Computed values

GGA-PBEsol gives ordered Hf0.5Zr0.5Si0.5Ge0.5O4 (P2) (2 + 2 superlattice) a mean atomic volume of 10 Å^3/atom.